Simulation summary

With r²SCAN-D4//ωB97X-D3(BJ), we obtain for the gas-phase dissociative ionization e⁻ + Cu(nacnac)(CO) → Cu(nacnac)⁺ + CO + 2 e⁻ (nacnac: N,N'-dimethyl-2,4-pentanediiminato) (remark: not checked against measurements) a thermodynamic threshold (T = 0 K) of 8.49 eV. With TASK on r²SCAN+rVV10 geometries, we obtain for the W/o-Hf0.5Zr0.5O2/W stack in short circuit ((001)-oriented Pca2_1 film, (110)-oriented metal) (8 cation planes thick, ordered alloy, bcc W strained to fit the film, abrupt single-domain model, polarization counted from cubic fluorite, with 1 O added for each outermost cation at its top interface, polarized toward the top interface) (remark: the same calculation in HSE06 missed its lab check) an n-type Schottky barrier with polarisation pointing away from the interface of 1.80 eV, a φ_Bn at the interface where P points from the film into the electrode of 1.75 eV, a hole Schottky barrier height with polarization pointing away from the interface of 3.53 eV and a hole barrier Φ_h at the interface with positive bound polarization charge of 3.58 eV. Calculations on the gas-phase reaction Hf(CH3O)(MeCp)2(CH3) + cyclo[NHSiH2NHSiH2] → Hf(NHSiH2NHSiH2OCH3)(MeCp)2(CH3) (second reactant: a molecular model of a silazane ring of two Si; surface modeled: silicon nitride) with ωB97X-D3(BJ) (remark: a structure keeps a stray imaginary mode) yield a TS entropy at 298 K and 1 bar relative to separated reactants (singlet pathway, step 2 of 2) of -218.6 J/(mol K) and a ZPE(TS) − ΣZPE(separated reactants) for step 2 of 2 on the singlet path of 12.6 kJ/mol. With ωB97X-D3(BJ), we obtain for gaseous SbH2(NCO)⁺ (doublet, cation of: dihydrido(isocyanato)antimony) a stockholder (Hirshfeld) charge on Sb of 0.84 e, a Hirshfeld (stockholder) charge of each H atom of 0.06 e, a Hirshfeld charge on the isocyanato ligand of 0.03 e, a Sb Hirshfeld spin population of 0.62, a spin population (Hirshfeld) of each hydrogen atom of 0.08 and a Hirshfeld spin population on the isocyanato ligand of 0.22. Calculations on interstitial Cu in zinc-blende Ge0.5Si0.5 in F-43m, No. 216 (ordered model, q = +1, n_def = 1×10²⁰ cm⁻³, without phonon-carrier scattering) with PBEsol (partly with r²SCAN force constants) + T-matrix and Boltzmann transport (remark: the same calculation in r2SCAN missed its lab check on dopants that give free carriers; the real, disordered material conducts heat much less well) yield a suppression of the phonon thermal conductivity at 300 K of 61 % and an excess thermal resistivity at 300 K of 14 m K/kW. With r²SCAN+rVV10, we obtain for the reaction Zr(OCH3)2* + 2 F* → Zr vacancy + ZrF2(OCH3)2(g) at a top Zr atom (originally bonded to already come out onto the surface, 6.4 Å from its site, and has 6 F) on surface-fluorinated monoclinic ZrO2(-111) (F coverage: 18.0 atoms/nm²) (for a reconstructed variant of the surface, lateral cell area 1.33 nm²) (remark: not checked against measurements; includes a rearrangement of the surface; the surface has many rebuilt forms, and lower ones may exist; the surface is metastable, as it has a lower form) an E_des of the etch product of 3.37 eV. Calculations on the reaction Si-Si + NH3 → Si-NH2 + H-Si of one molecule with one Si-Si bond in amorphous hydrogenated silicon carbide (a-SiC:H) containing 42 at.% hydrogen (Si40C44H60 model) (at one 2.39 Å bond picked for a low transition state, with the attacked Si bonded to 2 C and 2 Si, and the leaving Si to 1 H, 2 C and 1 Si at angles of 98°, 116° and 116° to the bond) with rev-vdW-DF2 on r²SCAN+rVV10 geometries (remark: barely checked against measurements; the glass is a bond-switching model; probably about 0.2 eV too low, to judge by coupled cluster on molecules) yield a barrier height ΔE‡ relative to the infinitely separated molecule and glass of 1.38 eV and a reaction barrier measured from the molecule's most stable state beside the bond of 1.26 eV. With HSE, we obtain for As substituting for O in m-ZrO2 (substitutional on Wyckoff letter e (multiplicity 4), CN(Zr) = 3, CN(O) = 1, overall mean neighbour distance 2.21 Å) a shortest As–O separation, defect charge +5 of 1.77 Å, an As off-site displacement, q = +5 of 1.78 Å, a shortest As–O separation, defect charge +3 of 1.80 Å, an As off-site displacement, q = +3 of 1.36 Å, a shortest As–O separation, defect charge +1 of 1.97 Å and an As off-site displacement, q = +1 of 1.40 Å. With r²SCAN, we obtain for a Ga atom (bonded to 5 O; 2.51 Å from the defect) at interstitial H (charge -1; as a hydroxyl; nearest metals Ga at 2.4 Å, Ga at 2.5 Å, In at 2.7 Å, Ga at 2.8 Å and In at 3.0 Å) in indium gallium oxide (amorphous, 3 In per 1 Ga) (remark: such values missed their lab check; a learned potential made the glass; it may ionize in a larger cell; metals trap two of the electrons, and in HSE06 such forms are almost never as stable as charge +1; includes a lasting rearrangement of the glass) a ⁷¹Ga quadrupolar coupling constant C_Q of 19.9 MHz and an EFG asymmetry parameter η of 0.40. With ωB97X-D3(BJ), we obtain for gaseous HfCl2I (name: dichloroiodohafnium) a stockholder (Hirshfeld) charge on Hf of 0.50 e, a Hirshfeld (stockholder) charge of each Cl atom of -0.19 e, a stockholder (Hirshfeld) charge on I of -0.13 e, a Hf Hirshfeld spin population of 0.95, a spin population (Hirshfeld) of each chlorine atom of 0.02 and an I Hirshfeld spin population of 0.02. Calculations on the ruthenium impurity atom on the (100) facet of cubic Cu in Fm-3m, No. 225 (substitutional Ru on a step-edge Cu site of unreconstructed vicinal (9 -1 1), 11.4 Å wide terraces, one Ru every 7.6 Å along the [011] step direction) with RPBE on rescaled PBEsol geometries (remark: relaxed with another moment than this method's) yield a μ(Ru) of 1.3 μ_B. With PBEsol on rescaled r²SCAN geometries, we obtain for a free-standing [010] nanowire (d = 0.85 nm) of orthorhombic TiSi (titanium silicide) in Pnma, No. 62 (14 atoms per unit cell, composition Ti7Si7) (remark: not checked against measurements) an excess energy with respect to bulk at 0 K of 1.110 eV/atom and an excess energy per unit nominal surface area at 0 K of 2.59 J/m2. With PBEsol ΔSCF on r²SCAN+rVV10 geometries, we obtain for a surface Rh atom (bonded to 2 H and 9 Rh; 0.1 Å above the adsorbate-free surface's top heavy atom; one of 6 alike) beside reacted trisilylamine (split into H3NSi3 (on Rh) and 6 × H (on Rh)) on pristine Rh(111) (surface coverage 1.01 nm⁻²) (remark: its lab check passed, but had no case like this; other products may be lower) a BE(Rh 3d5/2) relative to the Fermi edge with single-line experimental calibration of 306.81 eV and a XPS chemical shift of Rh 3d5/2 from the substrate component of -0.40 eV. With PBE0-D3(BJ)//ωB97X-D3(BJ), we obtain for the gas-phase ion-pair formation e⁻ + Ta(NtBu)(OH)2 → Ta(NtBu)(OH)⁺ + OH⁻ + e⁻ (remark: not checked against measurements) a thermodynamic threshold (T = 0 K) of 10.35 eV. Calculations on the band of the Ga-Cl stretch of Cl bonded to Ga (mixed with the motion of the slab's own bonds; 3 modes per cell) on GaN(0001), with three Cl for every four top Ga atoms (lateral cell size 1.0 nm²) with rev-vdW-DF2 (remark: not checked against measurements; the slab has an unscreened polarization field; less sure, as it couples to atoms that were held) yield an IR band intensity per simulation cell (electric field along the surface normal) of 39 km/mol. With r²SCAN on r²SCAN+rVV10 geometries, we obtain for the reaction Ti-O + H2 → Ti-H + H-O of one molecule with one Ti-O bond in TiO2 in the amorphous state (minimum from a search over such bonds) (remark: barely checked against measurements; a learned potential made the glass; probably about 0.2 eV too low, to judge by coupled cluster on molecules; the search is unsure in glasses with a metal; reducing the cations instead may be far more favourable; the attacked bond doesn't fully break) a barrier height ΔE‡ relative to the infinitely separated molecule and glass of 1.26 eV. Calculations on the MoOBr3 + Br⁻ channel of DEA to gaseous MoOBr4 with r²SCAN-D4//ωB97X-D3(BJ) (remark: not checked against measurements) yield a thermodynamic threshold (T = 0 K) of -1.68 eV. Calculations on the gas-phase reaction HfCp2Cl2 + SiF(OH)(OSiH3)2 → Hf(OSiF(OSiH3)2)CpCl2 + CpH (second reactant: a molecular model of a silanol beside a fluoride; surface modeled: silica) with transition-state theory with Eckart tunneling on ωB97M-V//ωB97X-D3(BJ) (remark: not checked against measurements) yield a high-pressure-limit log₁₀(reaction efficiency per collision) at 100 °C of -14.0, a high-pressure-limit log₁₀(reaction efficiency per collision) at 200 °C of -12.8, a high-pressure-limit log₁₀(reaction efficiency per collision) at 300 °C of -12.0 and a high-pressure-limit log₁₀(reaction efficiency per collision) at 400 °C of -11.4. Calculations on the loss of the N(CH3)2 ligand from Al(N(CH3)2)(C2H5)* to form Al(C2H5)* and N(CH3)2* on the Al-terminated (110) surface of Al3Ti with RPBE//rev-vdW-DF2 yield an activation energy from the adsorbed reactant of 0.69 eV. Calculations on the gas-phase reaction Mg(iPr)2 → MgH(iPr) + propene with transition-state theory on ωB97M-V//PBE0-D3(BJ) (remark: not checked against measurements) yield a log10 of the high-pressure-limit rate constant in s⁻¹ at 200 °C of -1.7, a log10 of the high-pressure-limit rate constant in s⁻¹ at 300 °C of 0.9 and a log10 of the high-pressure-limit rate constant in s⁻¹ at 400 °C of 2.8. Calculations on [Cr(NH3)4(H2O)2]³⁺ in aqueous solution (spin-3/2 octahedral complex) with ωB97M-V/SMD//B3LYP-D4 with no outer waters yield a lowest Wiberg bond order from Cr to ammonia of 0.38, a highest Wiberg bond order from Cr to ammonia of 0.43 and a Wiberg bond index for Cr–O(aqua) of 0.30. With r²SCAN, we obtain for Ni on the Si site in orthorhombic Ni2Si (nickel silicide) in Pnma, No. 62 a relaxation volume V_rel calculated with a supercell of 144 lattice sites of -0.6 Å3 and a Bader charge of the Ni antisite atom of -0.03 e. With ωB97M-V/SMD//B3LYP-D4, we obtain for the Si-O bond-breaking reaction in wet etching of borosilicate glass (modeled as a SiF3-OB(OH)2 cluster) by aqueous HF (associative pathway, 3 additional explicit waters, etchant concentration 1 mol/L) (remark: this method missed its lab check) an E_el(reactant complex) − E_el(separated reactants) of -26.9 kJ/mol, an electronic energy of the first saddle point (Si–F bond making with H transfer) relative to the separated-reactant asymptote of -25.8 kJ/mol, a relative electronic energy of the first intermediate (adduct, separated reactants = 0) of -72.4 kJ/mol, an electronic energy of the second transition state relative to the separated reactants (Si-O forms and H transfer) of -52.5 kJ/mol, an electronic energy of the adduct intermediate IM2 with respect to the separated reactants of -65.6 kJ/mol and a TS3 electronic energy (H transfer, vs. free reactants) of -64.6 kJ/mol. Calculations on the reaction Et2S → C2H5S* + C2H5* (Et2S = diethyl sulfide) on bare W(110) surface (in-plane cell area 1.13 nm², pressure of the gas 10 Pa) with transition-state theory on r²SCAN+rVV10 (remark: this method missed its lab check on sticking probabilities; with estimated vibrations) yield a log₁₀ of the Arrhenius prefactor for the surface reaction starting from the adsorbed state, in s⁻¹, at 250 °C of 13.0 and a log10 k_fwd (k_fwd in s⁻¹, adsorbed reactant) at 250 °C of 6.0.